Calculations on the first intermediate in the aqueous cleavage of the Si-Si bond of Si(OH)-Si across the dimer of a nine-atom cage cut from Si(100) and capped with H (a cluster model of silicon) by HF (3 further explicit waters, etchant at 1 mol/L, associative path; at this point: adduct) with ωB97M-V/SMD//B3LYP-D4 yield a WBI(Si–Si_leaving) of 0.89, an IAO-derived charge of the silicon center of 0.78 e, an IAO partial charge of the leaving silicon atom of -0.03 e and a Si–F Wiberg index for the newly created bond of 0.32.
Calculations on the intermediate in the aqueous oxidation of the Si-Si bond of SiH2-Si on an edge of a ten-atom cage cut from silicon and capped with H, as on a (100) face (a cluster model of silicon) by H2O2 (3 further explicit waters, etchant at 1 mol/L, multistep oxidation; at this point: with the bond whole) with ωB97M-V/SMD//B3LYP-D4 yield a WBI(Si–Si_leaving) of 0.94, an IAO-derived charge of the silicon center of 0.19 e and an IAO partial charge of the leaving silicon atom of 0.31 e.
With ωB97M-V/SMD//B3LYP-D4, we obtain for the intermediate in the aqueous cleavage of the Si-Si bond of Si(OH)F2-SiH3 (a cluster model of silicon) by water (3 further explicit waters, in pure water, associative path; at this point: adduct) a WBI(Si–Si_leaving) of 0.89, an IAO-derived charge of the silicon center of 1.59 e and an IAO partial charge of the leaving silicon atom of 0.29 e.
With ωB97M-V/SMD//B3LYP-D4, we obtain for the intermediate in the aqueous oxidation of the Si-Si bond of Si(SiH3)(CH3)(OH)-SiH3 (a cluster model of silicon with carbon) by HO2⁻ (3 further explicit waters, etchant at 1 mol/L, multistep oxidation; at this point: adduct) a WBI(Si–Si_leaving) of 0.85, an IAO-derived charge of the silicon center of 1.08 e and an IAO partial charge of the leaving silicon atom of 0.25 e.
Calculations on the second transition state in the aqueous oxidation of the Si-Si bond of SiHF2-SiH3 (a cluster model of silicon) by H2O2 (3 further explicit waters, etchant at 1 mol/L, multistep oxidation; at this point: Si-O forms, Si-Si breaks, O-O breaks and H transfer) with ωB97M-V/SMD//B3LYP-D4 yield a WBI(Si–Si_leaving) of 0.71, an IAO-derived charge of the silicon center of 1.42 e and an IAO partial charge of the leaving silicon atom of 0.28 e.
Calculations on the first transition state in the aqueous oxidation of the Si-Si bond of SiH2(OH)-SiH2BH3⁻ (a cluster model of boron-doped silicon) by HO2⁻ (3 further explicit waters, etchant at 1 mol/L, multistep oxidation; at this point: Si-O forms) with ωB97M-V/SMD//B3LYP-D4 (remark: continuum solvation is poor at so high a charge) yield a WBI(Si–Si_leaving) of 0.96, an IAO-derived charge of the silicon center of 0.82 e, an IAO partial charge of the leaving silicon atom of 0.29 e and a Wiberg bond index of the forming Si–O bond of 0.21.
Calculations on the first intermediate in the aqueous cleavage of the Si-Si bond of Si(SiH3)(PH2)(OH)-SiH3 (a cluster model of silicon with phosphorus) by F⁻ (3 further explicit waters, etchant at 1 mol/L, associative path; at this point: adduct) with ωB97M-V/SMD//B3LYP-D4 yield a WBI(Si–Si_leaving) of 0.92, an IAO-derived charge of the silicon center of 0.86 e, an IAO partial charge of the leaving silicon atom of 0.31 e and a Si–F Wiberg index for the newly created bond of 0.35.
Calculations on the first intermediate in the aqueous cleavage of the Si-Si bond of SiH2(OH)-Si(SiH3)3 (a cluster model of silicon) by F⁻ (3 further explicit waters, etchant at 1 mol/L, associative path; at this point: adduct) with ωB97M-V/SMD//B3LYP-D4 yield a WBI(Si–Si_leaving) of 0.89, an IAO-derived charge of the silicon center of 0.97 e, an IAO partial charge of the leaving silicon atom of -0.24 e and a Si–F Wiberg index for the newly created bond of 0.35.